At the HSE06 hybrid DFT level, orthorhombic Ti₃NiPd₂Ge₃ (Amm2) (+1.5% uniaxial strain along [100]) shows a calculated band gap of 0.00 eV.